| crystal | method | remark | result |
|---|---|---|---|
| AlCpCl adsorbed on Al-terminated θ-CuAl2(001) | rev-vdW-DF2 | - | minimum Al(ads)-Al(surf) bond distance 2.61 Å; shortest Cl–Al bond length between adsorbate and surface 2.35 Å; max. Al-C bond length (adsorbate) 2.46 Å; longest carbon-carbon bond length in the adsorbate 1.43 Å; Al–Cl bond length in the adsorbate 2.49 Å |
| Al(C2H5)2Cp adsorbed on Al-terminated γ-TiAl(110) | rev-vdW-DF2 | some starts fell apart, so it may be short-lived | minimum Al(ads)-Al(surf) bond distance 2.65 Å; shortest Al–Ti bond length between adsorbate and surface 2.95 Å; shortest C–Al bond length between adsorbate and surface 2.25 Å; max. Al-C bond length (adsorbate) 2.22 Å; longest carbon-carbon bond length in the adsorbate 1.54 Å |
| AlHBr2 adsorbed on Al/Sc-terminated Al3Sc(111) | rev-vdW-DF2 | some starts fell apart, so it may be short-lived | minimum Al(ads)-Al(surf) bond distance 2.65 Å; shortest Al–Sc bond length between adsorbate and surface 3.13 Å; shortest Br–Sc bond length between adsorbate and surface 2.78 Å; shortest Br–Al bond length between adsorbate and surface 3.01 Å; max. Al-Br bond length (adsorbate) 2.59 Å; Al–H bond length in the adsorbate 1.59 Å |
| Al(C2H5)3 adsorbed on Al-terminated Al3Ta(110) | rev-vdW-DF2 | some starts fell apart, so it may be short-lived | minimum Al(ads)-Al(surf) bond distance 2.60 Å; shortest Al–Ta bond length between adsorbate and surface 2.78 Å; shortest C–Al bond length between adsorbate and surface 2.13 Å; max. Al-C bond length (adsorbate) 2.46 Å; longest carbon-carbon bond length in the adsorbate 1.54 Å |
| AlH3Cl adsorbed on Al-terminated RuAl(100) | rev-vdW-DF2 | - | minimum Al(ads)-Al(surf) bond distance 2.60 Å; shortest Al–Ru bond length between adsorbate and surface 2.63 Å; shortest Cl–Al bond length between adsorbate and surface 2.42 Å; shortest H–Al bond length between adsorbate and surface 1.77 Å; Al–Cl bond length in the adsorbate 2.32 Å; max. Al-H bond length (adsorbate) 1.77 Å |